Compound, Symmetry, Case, Method, Bulk modulus [GPa]
ThCa2Te4, #65, -, r²SCAN, 27
Be2B6O11, P-1, -, r²SCAN, 259
ScRu2Si2, I4/mmm, -, r²SCAN, 175
CoNa2O3, #36, -, r2SCAN+U, 56
B2 MnV, -, treated as non-magnetic, r²SCAN, 261
Ru7CoSc4Sb4, #215, -, r²SCAN, 189
Co3Mn, #225, -, r²SCAN, 185
Cu4IrMn3, #166, -, r²SCAN, 149
AlH6P3O12, #161, -, r2SCAN+rVV10, 24
PaTh3La3O13, #160, -, r²SCAN, 161
HfTiMn3SiH3, R3m, -, GGA-PBEsol, 193
NbNaN2, #166, -, r²SCAN, 143
As2PoTe2, #166, -, r2SCAN+D4, 30
Ga8CrTi7, #139, -, r²SCAN, 107
Mo6InSe8 Chevrel phase, -, -, r²SCAN, 38
Cu3ZnBeO5, Pmna, -, r2SCAN+U, 169
H2Si2O3, #150, -, r²SCAN, 10
ordered Ba0.8Sr0.2O, #87, -, r²SCAN, 78
SnFeNiAgO5, #31, -, r2SCAN+U, 161
ZnInAsTe, R3m, -, r2SCAN+rVV10, 56
In5Fe4MnO15, #63, -, r2SCAN+U+rVV10, 191
EuSHBr, #186, -, r2SCAN+rVV10, 15
Mn2HfAl, Fm-3m, -, r²SCAN, 91
CrRb2Se2, #71, -, r2SCAN+rVV10, 29